## Ga2AuSe4 (P-42m, No. 111)
r²SCAN+rVV10 results
R at λ = 450 nm: 24 %
R at λ = 550 nm: 20 %
R at λ = 633 nm: 18 %
R at λ = 650 nm: 18 %

## ZrCuBi2S5 (Cmc21, No. 36)
r²SCAN+rVV10 results
Bi-6s N(EF) per eV per Bi atom: 0.006
Bi-6p N(EF) per eV per Bi atom: 0.59
Cu-3d N(EF) per eV per Cu atom: 0.039
Zr-4d N(EF) per eV per Zr atom: 0.34
S-3p N(EF) per eV per S atom: 0.073

## Pb2PdLi2 (Fddd, No. 70)
r²SCAN results
absorption cross section per unit volume of a small sphere in water from 400 to 700 nm: 26 μm²/μm³
absorption cross section per unit volume of a small sphere in water from 700 to 1350 nm: 5.7 μm²/μm³

## In5AuBa (P4/mmm, No. 123)
r²SCAN results
mean Ba Bader volume: 25.7 Å^3
mean Au Bader volume: 27.1 Å^3
mean In Bader volume: 27.9 Å^3

## RuFe4Mn (F-43m, No. 216)
r²SCAN results
absorption cross section per unit volume of a small sphere in water from 400 to 700 nm: 10 μm²/μm³
absorption cross section per unit volume of a small sphere in water from 700 to 1350 nm: 4.0 μm²/μm³

## ordered Zr2Ga0.5Al0.5 (P4/mcc, No. 124)
r²SCAN results
density of states at the Fermi energy: 0.86 per eV per atom

## Cs2SrSe2O6 (R-3m, No. 166)
r²SCAN results
O quadrupolar coupling magnitude: 8.39 MHz
highest nuclear quadrupole resonance frequency of oxygen: 2.51 MHz

## GaRuCa (P4/nmm, No. 129)
r²SCAN results
interband contribution to ε2 at 3 eV: 12
interband contribution to ε2 at 5 eV: 5.8

## Al5Gd3O12 (Ia-3d, No. 230)
r²SCAN results
electric field gradient Vzz at Gd: -15.8 ×10²¹ V/m²
Gd quadrupolar asymmetry parameter ηQ: 0.28
Gd quadrupolar coupling magnitude: 487 MHz
highest nuclear quadrupole resonance frequency of gadolinium: 246 MHz
electric field gradient Vzz at O: 2.93 ×10²¹ V/m²
O quadrupolar asymmetry parameter ηQ: 0.82

## Bi3RhLa (Pbcm, No. 57)
r²SCAN+rVV10 results
electric field gradient Vzz at La: 3.18 ×10²¹ V/m²
La quadrupolar asymmetry parameter ηQ: 0.76
La quadrupolar coupling magnitude: 15.8 MHz
highest nuclear quadrupole resonance frequency of lanthanum: 3.19 MHz
electric field gradient Vzz at Rh: 1.44 ×10²¹ V/m²
Rh quadrupolar asymmetry parameter ηQ: 0.08

## LaI3 (Cmcm, No. 63)
r²SCAN+rVV10 results
mean La Bader volume: 22.6 Å^3
mean I Bader volume: 44.5 Å^3

## C15H13ClN4O4 (P-1, No. 2)
r²SCAN+rVV10 results
V/N: 10.0 A^3/atom